Simulation summary

Formula & Symmetry & Case & Method & Remark & Result \\
\hline
FeLa2BiO6 & R-3 & - & DFT (PBE) & - & highest spin magnetic moment among all atomic sites 3.736 μB \\
HfAuGe & I4/mmm & - & DFT (PBEsol) & - & crystal density 13.98 g cm⁻³; average nearest-neighbour interatomic distance 2.683 angstrom; a 3.894 angstrom; cell length c 14.04 angstrom; average nearest-neighbor distance at the 12-coordinate Au site 2.872 angstrom \\
orthorhombic In2AlN3 & Cmc2_1 & +2.25% biaxial strain in the (100) plane & DFT (PBEsol) & - & maximum distance from In to its first-shell neighbors 2.216 angstrom; εzz (z normal to the (100) plane) -1.627 % \\
orthorhombic Ru3Co & Imm2 & +3% uniaxial strain along [010] & PET-OMat-S (machine-learned potential) & - & energy relative to the unstrained structure 15.21 meV/atom; uniaxial stress (tension positive) 12.53 GPa \\
tetragonal MoAg & P4/nmm & on the lattice of ZrAg & r2SCAN meta-GGA & - & density of states within about 0.2 eV of the Fermi energy 0.894 states/eV per atom; Fermi-surface average of vF 3.824 10⁵ m/s \\
rhombohedral BaFe2HfO6 & R32 & - & DFT-LDA & - & density of states within about 0.2 eV of the Fermi energy 0.538 states/eV per atom; DOS spin polarization near EF -47.18 %; highest spin magnetic moment among all atomic sites 3.179 μB \\
monoclinic ZrSnGe4Si2O16 & Cm & -1.6% uniaxial strain along [001] & r2SCAN meta-GGA & - & volume 9.6 Å³ per atom \\
monoclinic GeSi3O8 & C2/m & +2% uniaxial strain along [001] & DFT (PBE) & - & hole conductivity effective mass (directional harmonic mean) 1.323 m_0 \\
tetragonal BaN2 & I4/mmm & - & PET-OMAD-S (machine-learned potential) & without LO-TO splitting & ω_max(Γ) 1581 cm^-1 \\
hexagonal Zn5Ga & P-6m2 & -4.5% uniaxial strain along [1-100] & PBEsol+D3(BJ) & - & calculated band gap 0.00 eV \\
rhombohedral ScInN2 & R-3m & +0.8% uniaxial strain along [0001] & DFT (PBEsol) & - & volume 11.9 Å³ per atom \\
trigonal ScInAlN3 & P3m1 & - & AM05 & - & calculated direct gap Eg,dir 1.492 eV \\
orthorhombic GaAlPSb & Pmm2 & +1% biaxial strain in the (010) plane & DFT-LDA & - & volume 24.1 Å³ per atom \\
orthorhombic CaMg4Co & Cmmm & - & DFT (PBE) & - & heat of formation 0.06 eV atom⁻¹ \\
Ir2Pd2GeSi3 & Pm & - & LAK & doubtful: it includes the strain energy of another functional's geometry & heat of formation -0.47 eV atom⁻¹ \\
monoclinic W4S5Se3 & Cm & Cm order with 55% unlike pairs & PBE+D3(BJ) & - & heat of formation -0.80 eV atom⁻¹ \\
trigonal CoN2 & P-3m1 & on the lattice of CoO2 & rev-vdW-DF2 & without LO-TO splitting & ω_max(Γ) 452 cm^-1 \\
monoclinic ScInAl2N4 & P2/m & - & GW (G0W0@PBE) & - & calculated band gap 2.79 eV \\
tetragonal RuNiAl2 & P4/mmm & - & DFT (PBEsol) & - & volume 12.5 Å³ per atom \\
CdZnSSe & P3m1 & - & AM05 & doubtful: it includes the strain energy of another functional's geometry & heat of formation -0.62 eV atom⁻¹ \\
Ge3N4 & P31c & -2% biaxial strain in the (0001) plane & DFT (PBEsol) & doubtful & hole conductivity effective mass (directional harmonic mean) 1.445 m_0 \\
orthorhombic MoZrN2 & Pnnm & - & PET-MAD-S 1.6 (machine-learned potential) & - & volume 11.2 Å³ per atom \\
rhombohedral InAlO3 & R3c & - & DFT-LDA & - & hole conductivity effective mass (directional harmonic mean) 2.709 m_0 \\
rhombohedral PtCu6 & R-3m & -1% biaxial strain in the (0001) plane & r2SCAN meta-GGA & - & εzz (z normal to the (0001) plane) 0.803 % \\